| formula | symmetry | method | enthalpy of formation [eV per atom] |
|---|---|---|---|
| Al2ZnP4H4 | I-4, No. 82 | HSEsol | -0.32 |
| NbTaNa2Se2S2 | P-6m2, No. 187 | DFT-HSE06 | -1.22 |